Within SOGGA, PdPt2TeS4Se (space group P1) (remark: doubtful: it includes the strain energy of another functional's geometry) is found to have an energy relative to the composition-weighted average of Pt3TeS4Se and Pd3TeS4Se in their R3 forms of 5.708 meV/atom.